DFT results

Task: estimate the r2SCAN result for calcite-type CrBO3.
Answer: modulus of elasticity in shear 125 GPa and E-modulus 314 GPa

Q: What does r2SCAN give for Y4Pt3Hg in Pm?
A: The modulus of elasticity in shear is 30 GPa and the E-modulus is 81 GPa.

Task: estimate the r2SCAN+rVV10 result for Tl4HgTe2Se in Iba2.
Answer: modulus of elasticity in shear 10 GPa and E-modulus 26 GPa

Q: What does r2SCAN give for ReNi2 in P63/mmc?
A: The modulus of elasticity in shear is 142 GPa and the E-modulus is 369 GPa.